Calculated properties

Compound	Space group	System	Theory	Result
hexagonal Mg₃B₅C	P6̄2m, No. 189	-	r2SCAN, from the optical spectrum	plasma energy of the free electrons 5.68 eV
Sb2O3	Pccn	-	the Bethe-Salpeter equation (on r2SCAN's bands)	binding energy of the lowest singlet exciton by the Bethe-Salpeter equation 0.209 eV; separation of the lowest singlet from the first that isn't dark 0.000 meV
rhombohedral NaLiN₂O₆	R3̄, No. 148	element: Li	a learned potential, harmonic, on a structure that the potential relaxed and DFT didn't	lowest optical phonon at Γ (negative if imaginary) by a learned potential 68 cm⁻¹; highest phonon at Γ without the LO shift by a learned potential 1504 cm⁻¹; lowest phonon among the waves that double the cell (negative if imaginary) by a learned potential 59 cm⁻¹; most imaginary phonon (negative, or 0 if there is none) by a learned potential 0 cm⁻¹; top of the phonon spectrum by a learned potential 1535 cm⁻¹; mean phonon frequency by a learned potential 535 cm⁻¹
trigonal CaGa₂H₂	P3̄m1, No. 164	-	r2SCAN	highest vibration at Γ, without the longitudinal shift 1489 cm⁻¹; lowest optical vibration 119 cm⁻¹; frequency of H in step with its own copies 1001 cm⁻¹
triclinic Na₂Ca(CO₃)₂	P1, No. 1	temperature: 800	PET-MAD	mean linear thermal expansion from 300 K to 800 K in dynamics under a universal potential 30.3 10⁻⁶/K
rhombohedral CsSnF₃	R3c, No. 161	-	the Bethe-Salpeter equation (on r2SCAN's bands)	binding energy of the lowest singlet exciton by the Bethe-Salpeter equation 1.024 eV; height of the first bright exciton above the lowest singlet 0.000 meV; total oscillator strength of the first bright exciton 6.13 per nm³; best-polarised oscillator strength of the first bright exciton 9.2 per nm³; height of the lowest singlet exciton above the lowest triplet 1057.2 meV
rhombohedral Tb₅O₄I₃Cl₄	R3̄, No. 148	-	r2SCAN+rVV10	density 5.46 g/cm³; energy above competing phases 36 meV/atom
monoclinic RbCrCl₃	C2/m, No. 12	-	r2SCAN+rVV10	calculated least direct gap 0.85 eV